First-principles data

We ran DD-r²SCANH on Na<sub>2</sub>Ba<sub>2</sub>UO<sub>2</sub>S<sub>4</sub> (P-1, No. 2) (+1.2% uniaxial strain parallel to [001]) and found that its theoretical band gap is 3.29 eV.